DFT results

Compound & Case & Method & Remark & Result \\
\hline
InGaZnO$_{4}$ (R3m) with [Zr_In] = 4.9×10²⁰ cm⁻³ (4% of all In sites) & Ga and Zn on separate crystal planes, periodically arranged neutral dopants, cell fixed to the undoped r2SCAN one, spin-orbit interaction omitted & DFT-r2SCAN & not checked against measurements & number of conduction-band electrons per donor 1 \\
wurtzite CdS (P63mc) with Cl on 6.25% of the S sites (1.2×10²¹ cm⁻³) & periodic array of neutral dopants, at the undoped r2SCAN+rVV10 lattice, no spin-orbit coupling & DFT-r2SCAN & not checked against measurements & number of conduction-band electrons per donor 1 \\
In2O3 (Ia-3) with Ge on 1.56% of the In sites (4.8×10²⁰ cm⁻³) & periodic array of neutral dopants, site beside 6 O, at the undoped r2SCAN lattice, site symmetry -3, no spin-orbit coupling & TASK on r2SCAN geometries & not checked against measurements; another form is close in energy, and other methods may prefer it & number of conduction-band electrons per donor 1 \\
SrTiO$_{3}$ in the cubic Pm-3m structure with 2.08% of the O atoms replaced by F (1.0×10²¹ cm⁻³) & periodic neutral impurities, r2SCAN lattice of the undoped host, spin-orbit coupling neglected & DFT-r2SCAN & not checked against measurements; forms that distort the whole host were lower & number of conduction-band electrons per donor 1 \\
wurtzite-structure CdS (P6₃mc) with an In concentration of 1.2×10²¹ cm⁻³, i.e. 6.25% of the Cd replaced & periodic impurity array (q = 0), undoped r2SCAN+rVV10 latt. params., w/o SOC & HSE06 on r2SCAN geometries & not checked against measurements; one dopant per cell can't show mixed charge states & number of conduction-band electrons per donor 1 \\
substitutionally F-doped Zn$_{2}$SnO$_{4}$ (P$_{4122}$) (6.25% of O sites, 3.1×10²¹ cm⁻³) & ordered neutral dopants, site coordinated by 3 Zn + 1 Sn, undoped-host r2SCAN lattice, point symmetry 1, no SOC & TASK on r2SCAN geometries & not checked against measurements; another form is close in energy, and other methods may prefer it & number of conduction-band electrons per donor 1 \\
MgZnO$_{2}$ (Pmc2₁) with Al replacing 3.12% of the Mg atoms, a dopant density of 6.6×10²⁰ cm⁻³ & chemically ordered alloy, periodic neutral impurities, r2SCAN lattice of the undoped host, spin-orbit coupling neglected & LAK on r2SCAN geometries & not checked against measurements & number of conduction-band electrons per donor 1 \\
GaSb (F-43m) at 6.25% Se occupancy of the Sb site (1.1×10²¹ Se atoms per cm³) & periodic impurity array (q = 0), undoped r2SCAN+rVV10 latt. params., w/o SOC & DFT-r2SCAN & not checked against measurements & number of conduction-band electrons per donor 1 \\
Si-doped InSb (F-43m, 9.0×10²⁰ cm⁻³, 6.25% of In sites substituted) & periodic impurity array (q = 0), undoped r2SCAN+rVV10 latt. params., w/o SOC & DFT-r2SCAN & not checked against measurements & number of conduction-band electrons per donor 1 \\
hydrogen-doped anatase TiO$_{2}$ (I41/amd), 3.12% O-site substitution, 1.8×10²¹ cm⁻³ & periodic neutral impurities, r2SCAN lattice of the undoped host, spin-orbit coupling neglected & HSE06 on r2SCAN geometries & not checked against measurements & number of conduction-band electrons per donor 1; calculated band gap E$_{g}$ of the undoped host 3.605 eV \\
Mo-doped ZnO (P63mc, 6.25% of Zn sites substituted, 2.6×10²¹ cm⁻³) & neutral-dopant supercell, cell held at the pristine r2SCAN lattice, mirror-only site symmetry, spin-orbit coupling omitted & TASK on r2SCAN geometries & not checked against measurements; another form is close in energy, and other methods may prefer it; one dopant per cell can't show mixed charge states; dopant states pin the Fermi level, so the carrier count is an estimate & number of conduction-band electrons per donor 0.76 \\
Si-doped InSb (F-43m, 4.5×10²⁰ cm⁻³, 3.12% of In sites substituted) & periodic impurity array (q = 0), undoped r2SCAN+rVV10 latt. params., w/o SOC & DFT-r2SCAN & not checked against measurements & number of conduction-band electrons per donor 1 \\
3C-SiC (F-43m) with S on 3.12% of the C sites (1.5×10²¹ cm⁻³) & periodic array of neutral dopants, at the undoped r2SCAN lattice, no spin-orbit coupling & LAK on r2SCAN geometries & not checked against measurements & number of conduction-band electrons per donor 2 \\
HfS$_{2}$(P-3m1):Br_S 1.04%, 3.1×10²⁰ cm⁻³ & layered bulk crystal, periodic neutral dopants, pristine r2SCAN+rVV10 cell, no SOC & r2SCAN on r2SCAN+rVV10 geometries & not checked against measurements & number of conduction-band electrons per donor 1 \\
P-4m2 Si$_{3}$Ge with 0.521% of the Si atoms replaced by P (1.9×10²⁰ cm⁻³) & ordered alloy, periodic neutral dopants, site beside 4 Si, r2SCAN lattice of the undoped material, site symmetry -42m, SOC not included & DFT-r2SCAN & not checked against measurements; another form is close in energy, and other methods may prefer it & number of conduction-band electrons per donor 1 \\
Sn-doped BP (F-43m, 6.7×10²⁰ cm⁻³, 1.56% of B sites substituted) & periodic neutral impurities, r2SCAN lattice of the undoped host, spin-orbit coupling neglected & LAK on r2SCAN geometries & not checked against measurements & number of conduction-band electrons per donor 1 \\